DFT results

| Compound | Space group | System | Functional | Remark | Result |
|---|---|---|---|---|---|
| clean Co(0001) | - | C atom (bonded to F and 2 C, and to Co of the surface) of intact adsorbed hexafluorobutadiene, adsorbate coverage of 1.19 per nm² | RPBE ΔSCF on r2SCAN+rVV10 geometries | its lab check passed, but had no case like this | C 1s XPS peak position on a Fermi-referenced binding-energy scale calibrated with one measured line 286.12 eV |
| clean Cu(111) | - | ordered monolayer of the carboxylic acid C7HF5O2 (R-COOH → RCOO* + ½ H2, R = pentafluorophenyl), 3.04 molecules per square nanometre, with 1 in the computational cell | rev-vdW-DF2 | this kind of calculation missed its lab check; such changes were mostly too negative | work function shift ΔΦ on coating 0.06 eV |
| gas-phase silylation Rh(acac)(cod) + Si2H6 → Rh(SiH3)(cod) + SiH3OC(CH3)(CHC(CH3)(O)) | - | acac: acetylacetonate, cod: 1,5-cyclooctadiene | transition-state theory with Eckart tunneling on ωB97M-V//ωB97X-D3(BJ) | not checked against measurements; a far lower saddle may exist | log10 of the fraction of collisions leading to reaction at 100 °C (high-pressure limit) -12.4; log10 of the fraction of collisions leading to reaction at 200 °C (high-pressure limit) -11.0; log10 of the fraction of collisions leading to reaction at 300 °C (high-pressure limit) -10.1; log10 of the fraction of collisions leading to reaction at 400 °C (high-pressure limit) -9.4 |
| Ta_3 on the (101) face of α-cristobalite SiO2, single silanol number 4.9 OH/nm² | - | not reacted with the substrate | rev-vdW-DF2 | the same calculation in r2SCAN+rVV10 missed its lab check; may include a change of the surface itself; a much lower form may have been missed; rests on an intact structure that is metastable against reacting with the surface; the heaped form may be barely stable, or a saddle | energy of the heaped or upright form less the flat-lying form 0.58 eV |
| Cu2O(100) model of the Cu native oxide, with 5.6 bridging OH sites per nm² | - | reaction O-H* + Ru(C6H6)(chd) → O-Ru(C6H6)(chd·H)* (Ru(C6H6)(chd) = (benzene)(1,3-cyclohexadiene)ruthenium), 1.43 nm² supercell, gas pressure 10 Pa | transition-state theory on optB88-vdW//r2SCAN+rVV10 | r2SCAN+rVV10 missed its lab check on sticking probabilities; a lower path may exist; with estimated vibrations | log10 of the forward rate constant from the adsorbed state (s⁻¹) at 250 °C -0.8 |
| homogeneous gas-phase ligand metathesis Zn(CH3)2 + SiH3N(CH3)2 → Zn(N(CH3)2)(CH3) + SiH3CH3 | - | - | PW6B95-D3(BJ)//ωB97X-D3(BJ) | not checked against measurements | enthalpy of reaction at 298 K 22.1 kJ mol⁻¹ |
| rearranged clean β-Si3N4(0001) following N → 3 F substitution at 0.7 sites/nm² | - | reaction N(surface) + 3 HF(g) → 3 F(surface) + NH3(g), simulation cell with a 1.50 nm² cross-section parallel to the surface | RPBE//r2SCAN+rVV10 | not checked against measurements; a rebuilt layer, which a real surface needn't reach; its edge-sharing tetrahedra may be unusually reactive | cumulative average reaction energy up to this coverage, starting from zero -7.04 eV |
| the reaction Cu(P(CH3)3)(Cp)* → Cu(cyclo[CCHCHCHCH])(P(CH3)3)* + H* on Al-terminated θ-CuAl2(001) | - | - | rev-vdW-DF2 | this method puts whole depositions too far uphill | ΔE of reaction with adsorbates at infinite separation -0.17 eV |
| gas-phase reaction CH3CHNCH3 → CH3CHNCH2 + H | - | - | a collision-limit estimate on ωB97M(2)//PBE0-D3(BJ) with Lindemann falloff | not checked against measurements | log k upper limit (base 10, k in s⁻¹) at 300 °C and 100 Pa N2 -17.3 |
| Cu on S's site in free-standing monolayer 2H-WS2 | - | - | DFT-HSE06 | such sites, shapes and spins missed their lab check | net magnetic moment from spin at q = -1 2 Bohr magnetons; shortest Cu–W interatomic distance at charge -1 2.60 Å; Cu Bader charge, charge state -1 0.08 e |
| rutile TiO2 with 2 In for Ti and 2 interstitial H in 8 formula units | - | lowest arrangement found, stress-free, space group Ima2, the ideal rutile cell's axes a ≤ b | DFT-PBEsol | the same calculation in PBEsol on the r2SCAN+rVV10 structure missed its lab check | clamped-ion permittivity ε∞,a 5.88; b-axis optical permittivity 5.88; ε∞ along c 6.42 |
| zinc-blende InAs | - | substitutional Sn on the As site, -1 charge state, 1 × 10²⁰ defects per cm³, excluding phonon scattering by free carriers | PBEsol (partly with r2SCAN force constants) + T-matrix and Boltzmann transport | the same calculation in r2SCAN missed its lab check on dopants that give free carriers; the defect's scattering is probably a little low; the host's gap nearly or wholly closes in this functional | κ_lat at 300 K with boundary scattering (L = 20 nm) 2.65 W/(m K); κ_lat at 300 K with boundary scattering (L = 100 nm) 5.13 W/(m K); κ_lat at 300 K with boundary scattering (L = 1000 nm) 9.55 W/(m K) |
| tetragonal HfO2:Si (P42/nmc, Si at 6.25% of cations) | - | lattice-matched to the polar phase's (001) plane under +2% biaxial strain, own minimum-energy orientation, cation disorder from a single Hf30Si2O64 SQS | r2SCAN+rVV10 | this method missed its lab check; the tetragonal cell is distorted, and is tetragonal only on average | average low-frequency dielectric constant at constant strain 21.9; static κ normal to the film at fixed strain, in-plane fourfold axis 24.3; lowest principal static dielectric constant at constant strain 17.3; intermediate principal static dielectric constant at constant strain 22.0; ε_max^S (static, largest principal value) 26.3 |
| amorphous In-Ga-Zn-O (In:Ga:Zn = 3:1:2) | - | O atom (bonded to 2 In and 2 Zn at 1.96 to 2.13 Å), defect-free quenched configuration #4 | DFT-r2SCAN | such values missed their lab check; a learned potential made the glass | C_Q(¹⁷O) 0.91 MHz; ηQ 0.66 |
| clean W(110) | - | (cyclopentadienyl)tris(dimethylamido)hafnium adsorbed on a full inhibitor layer of trichloro(propyl)silane (bound by Si(nPr)Cl3 → SiC3H7* + 3 Cl*; 1.3 per nm²), cell footprint 1.48 nm² | transition-state theory on optB88-vdW//r2SCAN+rVV10 | not checked against measurements; the inhibitors move aside, over an unknown barrier; with estimated vibrations | common logarithm of k_des in s⁻¹ for the molecularly adsorbed species leaving intact at 150 °C 9.5; common logarithm of k_des in s⁻¹ for the molecularly adsorbed species leaving intact at 250 °C 12.3 |
| otherwise hydrogen-terminated Si(001) 2x1 surface with rebonded SB-type steps | - | reaction SiH2Cl* + H* → SiH2* + HCl(g) (elimination from an adsorbed fragment; the group's Cl leaves with the other site's H, and its Si atom bonds to that site) at two neighbouring rebonded atoms at a step's foot (Si-SiH2Cl and Si-H), cell cross-section 4.73 nm² parallel to the surface | ωB97M-V//r2SCAN+rVV10 | not checked against measurements | reaction energy with products at infinite separation 2.23 eV; reaction energy with products still adsorbed 2.01 eV; energy required to desorb the gaseous product 0.22 eV |
| isolated Cu atom on Ru(0001) precovered with 1 ML of fcc-site H | - | not reacted with the substrate | DFT-PBEsol | the same calculation in r2SCAN+rVV10 missed its lab check | E_bind vs. free atom (> 0 if bound) 2.82 eV |
| clean hexagonal La2O3(0001) | - | surface O atom (bonded to 4 La; 1.0 Å below the adsorbate-free surface's top heavy atom) beside the adsorbed product of the step Hf(NMe2)4 → Hf(NMe2)3* + NMe2*, adsorbate coverage of 0.83 per nm² | HSE06 ΔSCF on r2SCAN+rVV10 geometries | its lab check passed, but had no case like this; the substrate's O line converged slowly; the product may have lower forms; a little less sure, as it converged slowly | ΔBE(O 1s) vs. the substrate peak -0.15 eV |
| Σ51 (117)[1-10] symmetric tilt grain boundary in diamond-cubic C | - | - | DFT-r2SCAN | not checked against measurements | W_sep (perfect crystal, cleaved on the boundary planes) 11.70 J m⁻² |
| the reaction CH3C(CH2)CH3* → CH3C(CH2)CH2* + H* on Al/Ni-terminated NiAl(110) | - | - | r2SCAN+rVV10//rev-vdW-DF2 | the same calculation in rev-vdW-DF2 missed its lab check | forward activation barrier from the adsorbed reactant 0.96 eV; transition-state energy relative to the gas-phase reactant 0.41 eV |
| NiSi | Pnma, No. 62 | cleavage fracture on (100) planes, MnP-type structure, axes b < a < c, cut between atomic planes 0.87 Å apart, with Ni outermost on one side and Si on the other | DFT-r2SCAN | - | areal density of broken bonds 53.7 per nm²; constrained (uniaxial-strain) modulus M normal to the plane 309 GPa |
| *SiH2Br → *SiH2 + *Br on Mo3Si(110) (Si-terminated) | - | - | optB88-vdW//rev-vdW-DF2 | the same calculation in rev-vdW-DF2 missed its lab check | forward activation barrier from the adsorbed reactant 0.05 eV |
| a-GaZnO (Ga:Zn = 1:2) | - | O atom (bonded to 2 Ga and 2 Zn; 3.45 Å from the defect) at interstitial H (charge -1; as a hydroxyl; nearest metals Zn at 2.3 Å, Zn at 2.4 Å, Ga at 2.6 Å, Ga at 2.6 Å and Ga at 2.9 Å) | HSE06 on r2SCAN geometries | such values missed their lab check; a learned potential made the glass; metals trap two of the electrons, and in HSE06 such forms are almost never as stable as charge +1; the sign means little, as η is near 1 | C_Q(¹⁷O) 2.56 MHz |
| ZrO2:Si (18.8 cat%) in the monoclinic P21/c phase | - | zero pressure, one Zr26Si6O64 SQS | DFT-HSE06 | a more distorted form of the stress-free monoclinic phase is lower | average low-frequency dielectric constant at constant strain 20.5; lowest principal static dielectric constant at constant strain 17.2; intermediate principal static dielectric constant at constant strain 19.8; ε_max^S (static, largest principal value) 24.4 |